Simulation summary

Formula, Space group, Case, Theory, Remark, Result
Ru(0001) surface with a (2×2) overlayer of O in hcp hollows at 0.25 ML coverage, -, "band of the antisymmetric deformation of CH3 bonded to N (mixed with the antisymmetric deformation of CH3 bonded to Si; the 2nd highest in wavenumber of 3 such; 2 modes per cell) at the reacting site after the step SiMe3(NMe2) → SiMe3* + NMe2*, computational cell 1.0 nm² in area", DFT-PBEsol, such values missed their lab check in r2SCAN+rVV10; the product may have lower forms, intensity-weighted mean harmonic frequency 1399 cm-1
a-InGaZnO4 surface at a coverage of 6.9 OH/nm², -, "band of the symmetric C-H stretch of CH2 bonded to C and Zn (one mode per cell) at the reacting site before the step O-H* + O-ZnEt* → (O)2Zn* + C2H6 (earlier: ZnEt2 binds at O-H and loses Et as C2H6), computational cell 1.2 nm² in area", DFT-PBEsol, "such values missed their lab check in r2SCAN+rVV10; one small patch, and a learned potential made the glass", harmonic frequency ω 2953 cm-1
α-cristobalite SiO2(101) with 4.9 single silanols per nm², -, "band of the O-H stretch of hydrogen-bonded OH bonded to Si (the higher in wavenumber of 2 such; one mode per cell) at the reacting site after the step O-SiMe3* + ZrCp(NMe2)3 → O-Zr(C5H5)(NMe2)2* + SiMe3(NMe2) (earlier: SiMe3(NMe2) binds at O-H and loses NMe2 as HNMe2), 1.6 nm² cell", r2SCAN+rVV10, such values missed their lab check in r2SCAN+rVV10; the product may have lower forms, harmonic frequency ω 3532 cm-1; harmonic frequency ω of the deuterated analog (D for H) 2574 cm-1
bare (110) surface of InAs, -, "gain peak (mostly the antisymmetric N-C stretch of CH3 bonded to N) in the infrared difference spectrum (after less before, reacting groups only, field normal to the surface, 20 cm-1 line width) of the step SiMe3(NMe2) → SiMe3* + NMe2*, computational cell 1.6 nm² in area", r2SCAN+rVV10, the product may have lower forms, harmonic frequency ω 1190 cm-1
"NH2/NH-terminated β-Si3N4(0001) (6.0 NH2 nm⁻², 6.0 NH nm⁻²)", -, "band of the twist of CH2 bonded to C and Si (mixed with the rock of CH3 bonded to C; one mode per cell) at the reacting site after the step N-H* + Si(nPr)(OMe)3 → N-Si(nPr)(OMe)2* + MeOH, computational cell 1.5 nm² in area", DFT-PBEsol, such values missed their lab check in r2SCAN+rVV10; the product may have lower forms, harmonic frequency ω 972 cm-1
monoclinic HfO2, P21/c, "nitrogen–titanium defect pair (N_i–Ti_Hf), charge +2, C1 symmetry, local vibrational mode: the highest of 2", RPBE at r2SCAN's lattice, "its lab check passed, but had no case like this", harmonic frequency ω 1065 cm-1
hydroxylated α-Al2O3(0001) (15.3 bridging OH/nm²), -, "band of the O-H stretch of hydrogen-bonded OH bonded to two Al and Hf (2 modes per cell) at the reacting site after the step O-H* + HfBr4 → O-HfBr3* + HBr, computational cell 1.4 nm² in area", r2SCAN+rVV10, such values missed their lab check in r2SCAN+rVV10; the product may have lower forms, intensity-weighted mean harmonic frequency 3369 cm-1; harmonic frequency ω of the deuterated analog (D for H) 2453 cm-1
otherwise hydrogen-terminated Si(110) surface, -, "band of the rock of GeH3 bonded to Ge (2 modes per cell) at the reacting site after the step GeH4(g) → GeH3* + H* (at two bonded surface atoms (bare Ge and bare Ge)), computational cell 1.3 nm² in area", DFT-PBEsol, the product may have lower forms, intensity-weighted mean harmonic frequency 443 cm-1